1. a-InGaZnO (In:Ga:Zn = 2:1:2), Zn atom (bonded to 5 O at 1.95 to 2.32 Å), non-defective cell, melt-quench realization 7: LAK on r²SCAN geometries (remark: such values missed their lab check; a learned potential made the glass) nuclear quadrupole coupling constant C_Q of ⁶⁷Zn -11.0 MHz
2. a-InGaZnO (In:Ga:Zn = 1:1:4), Zn atom (bonded to 4 O; 3.32 Å from the defect) at an O vacancy holding one H (charge -1; as H on metal; the missing O was bonded to 1 In and 2 Zn; nearest metals Zn at 1.6 Å, Zn at 1.8 Å, In at 1.8 Å, In at 2.8 Å and Zn at 2.8 Å): LAK on r²SCAN geometries (remark: such values missed their lab check; a learned potential made the glass; metals trap two of the electrons, and in HSE06 such forms are almost never as stable as charge +1) nuclear quadrupole coupling constant C_Q of ⁶⁷Zn 12.7 MHz
3. amorphous In-Zn oxide (In:Zn = 5:1), Zn atom (bonded to 4 O at 1.85 to 2.00 Å), defect-free, quenched sample 4: r²SCAN with semicore states (remark: such values missed their lab check; a learned potential made the glass) nuclear quadrupole coupling constant C_Q of ⁶⁷Zn 25.5 MHz
4. amorphous In-Ga-Zn oxide (In:Ga:Zn = 5:1:3), Zn atom (bonded to 4 O; 3.00 Å from the defect) at an O vacancy (charge +2; the missing O was bonded to 2 In and 2 Zn; nearest metals In at 2.1 Å, Zn at 2.4 Å, In at 2.6 Å, Zn at 2.8 Å and Zn at 2.8 Å): LAK on r²SCAN geometries (remark: such values missed their lab check; a learned potential made the glass; includes a lasting rearrangement of the glass) nuclear quadrupole coupling constant C_Q of ⁶⁷Zn -20.9 MHz